First-principles data

We ran r2SCAN on an In atom (bonded to 7 O; 3.79 Å from the defect) at an O vacancy holding two H (charge 0; as two H on metals; the missing O was bonded to 4 In; nearest metals In at 2.1 Å, In at 2.2 Å, In at 2.6 Å, In at 2.6 Å and In at 3.5 Å) in non-crystalline In-Ga oxide of metal composition In:Ga = 2:1 (remark: such values missed their lab check, which had only other elements; a learned potential made the glass) and found that its ¹¹⁵In quadrupolar coupling constant C_Q is 235 MHz and its asymmetry ηQ of the quadrupole coupling tensor is 0.63.